At the DFT (PBE) level, Al5As3GaP3 (#25) shows a mean electronic relative permittivity of 9.298 and a long-wavelength refractive index (mean over directions) of 3.049.
According to DFT (PBEsol), GaO6Y3 (#146) has a mean electronic relative permittivity of 4.359, a long-wavelength refractive index (mean over directions) of 2.088 and a birefringence (extraordinary less ordinary index) of -0.062.